compound, symmetry, theory, net spin moment [μB/atom]
ScSnSbS5, "C2/m, no. 12", r2SCAN+rVV10, 0.0
YSc4N5, "C2/m, no. 12", r2SCAN, 0.0